Calculated properties

| compound | space group | system | method | result | experiment |
|---|---|---|---|---|---|
| PaOF3 | Cc | - | r2SCAN+rVV10 | mass density 7.87 g/cc; E_coh per atom 6.50 eV atom⁻¹ | - |
| LuUO4 | Fddd, no. 70 | - | r2SCAN meta-GGA | mass density 10.55 g/cc; E_coh per atom 7.28 eV atom⁻¹ | - |
| LiGeBO4 | I212121 | - | r2SCAN meta-GGA | mass density 4.14 g/cc; energy above the convex hull of competing phases 119 meV/atom; E_coh per atom 5.43 eV atom⁻¹ | - |
| MnVO3 | R-3 | - | r2SCAN+rVV10 | mass density 4.97 g/cc; energy above the convex hull of competing phases -2 meV/atom; E_coh per atom 5.83 eV atom⁻¹ | - |
| MnFeIn2O6 | Pc, no. 7 | - | r2SCAN+U | mass density 6.37 g/cc; energy above the convex hull of competing phases 46 meV/atom | - |
| Sc2Co3Si | P63/mmc | - | DFT (PBE) | mass density 6.00 g/cc; energy above the convex hull of competing phases -12 meV/atom; E_coh per atom 5.25 eV atom⁻¹; N(E_F) 0.79 per eV per atom | - |
| YOs4P12 | Im-3 | - | r2SCAN+rVV10 | mass density 7.74 g/cc; energy above the convex hull of competing phases 44 meV/atom; E_coh per atom 5.45 eV atom⁻¹; N(E_F) 0.26 per eV per atom | - |
| Li10MnFeN4 | P6/mmm, no. 191 | - | r2SCAN meta-GGA | mass density 2.24 g/cc; energy above the convex hull of competing phases 62 meV/atom; E_coh per atom 3.12 eV atom⁻¹; N(E_F) 0.07 per eV per atom | - |
| W3Re4B3 | P63mc | - | r2SCAN meta-GGA | mass density 18.00 g/cc; energy above the convex hull of competing phases 5 meV/atom; E_coh per atom 7.51 eV atom⁻¹; N(E_F) 0.55 per eV per atom | - |
| VF4 (vanadium tetrafluoride) | Fdd2, no. 43 | - | r2SCAN+U+rVV10 | mass density 3.52 g/cc; energy above the convex hull of competing phases 13 meV/atom | VF4 (hexagonal): density = 3150 kg/m³ |
| Heusler Fe2TiSn | - | - | r2SCAN meta-GGA | mass density 8.01 g/cc; energy above the convex hull of competing phases 68 meV/atom; E_coh per atom 4.43 eV atom⁻¹; N(E_F) 0.55 per eV per atom | - |
| U2Cu3Al | P63/mmc, no. 194 | without spin polarization | r2SCAN meta-GGA | mass density 11.85 g/cc; E_coh per atom 4.35 eV atom⁻¹; N(E_F) 1.291 per eV per atom | U2Cu3Al (MgZn2 type, P63/mmc): density = 12.48 g/cm³ (X-ray) |
| BaTe2O7 | C2/c, no. 15 | - | r2SCAN meta-GGA | mass density 6.30 g/cc; energy above the convex hull of competing phases -8 meV/atom; E_coh per atom 4.20 eV atom⁻¹ | - |
| Cs2YIO6 | Fm-3m | - | DFT (PBE) | mass density 6.06 g/cc; energy above the convex hull of competing phases 109 meV/atom; E_coh per atom 4.06 eV atom⁻¹ | - |
| CaPbF6 (calcium hexafluoroplumbate) | R-3, no. 148 | - | r2SCAN+rVV10 | mass density 4.84 g/cc; energy above the convex hull of competing phases 29 meV/atom; E_coh per atom 4.26 eV atom⁻¹ | - |
| CrThOsO6 | P312, no. 149 | - | r2SCAN+U | mass density 8.25 g/cc; energy above the convex hull of competing phases 47 meV/atom | - |
| VCl2·2H2O | Cmcm, no. 63 | - | r2SCAN+rVV10 | mass density 2.50 g/cc; energy above the convex hull of competing phases 31 meV/atom; E_coh per atom 3.81 eV atom⁻¹ | - |
| Co4O(PO4)2Cl | Cc, no. 9 | - | r2SCAN+U | mass density 3.97 g/cc; energy above the convex hull of competing phases 35 meV/atom | - |
| MoNi4 | I4/m, no. 87 | - | r2SCAN meta-GGA | mass density 9.70 g/cc; energy above the convex hull of competing phases 6 meV/atom; E_coh per atom 4.89 eV atom⁻¹; N(E_F) 1.06 per eV per atom | - |
| Co7O8 | I-4m2 | - | r2SCAN+U | mass density 4.85 g/cc; energy above the convex hull of competing phases 171 meV/atom | - |
| LuThPt2 | Amm2, no. 38 | - | r2SCAN meta-GGA | mass density 14.59 g/cc; energy above the convex hull of competing phases -9 meV/atom; E_coh per atom 6.76 eV atom⁻¹; N(E_F) 0.71 per eV per atom | - |
| Ag2CuPtO4 | P2/m, no. 10 | - | r2SCAN meta-GGA | mass density 8.50 g/cc; energy above the convex hull of competing phases -7 meV/atom; E_coh per atom 3.84 eV atom⁻¹ | - |
| Fe7Co4Si5 | Amm2, no. 38 | - | DFT (PBE) | mass density 7.29 g/cc; energy above the convex hull of competing phases 23 meV/atom; E_coh per atom 5.22 eV atom⁻¹; N(E_F) 0.35 per eV per atom | - |
| ZrRe2Si2 | I4/mmm, no. 139 | - | DFT (PBE) | mass density 10.58 g/cc; energy above the convex hull of competing phases 243 meV/atom; E_coh per atom 6.55 eV atom⁻¹; N(E_F) 0.66 per eV per atom | - |
| U3Pd2Ga9 | Immm, no. 71 | without spin polarization | r2SCAN meta-GGA | mass density 10.32 g/cc; E_coh per atom 3.79 eV atom⁻¹; N(E_F) 1.443 per eV per atom | - |
| SrNiSi3 | I4mm, no. 107 | - | r2SCAN meta-GGA | mass density 4.50 g/cc; energy above the convex hull of competing phases 15 meV/atom; E_coh per atom 4.54 eV atom⁻¹; N(E_F) 0.31 per eV per atom | - |
| SrMg2FeH8 | P-3m1, no. 164 | - | DFT (PBE) | mass density 2.89 g/cc; energy above the convex hull of competing phases -23 meV/atom; E_coh per atom 2.69 eV atom⁻¹ | - |
| LiTlMgTe2 | I-4m2, no. 119 | - | r2SCAN meta-GGA | mass density 5.39 g/cc; energy above the convex hull of competing phases 28 meV/atom; E_coh per atom 2.84 eV atom⁻¹ | - |
| Bi4Pt3Se3 | P31m | - | r2SCAN+rVV10 | mass density 10.00 g/cc; energy above the convex hull of competing phases 204 meV/atom; E_coh per atom 3.84 eV atom⁻¹; N(E_F) 0.20 per eV per atom | - |
| ThMnPN | P4/nmm, no. 129 | - | r2SCAN meta-GGA | mass density 7.65 g/cc; energy above the convex hull of competing phases -178 meV/atom; E_coh per atom 5.81 eV atom⁻¹ | - |
| Ta3Co | I4/mcm, no. 140 | - | DFT (PBE) | mass density 14.95 g/cc; energy above the convex hull of competing phases 372 meV/atom; E_coh per atom 7.18 eV atom⁻¹; N(E_F) 1.38 per eV per atom | - |
| KNa2VO4 | Ama2 | - | r2SCAN meta-GGA | mass density 2.73 g/cc; energy above the convex hull of competing phases 49 meV/atom; E_coh per atom 4.69 eV atom⁻¹ | - |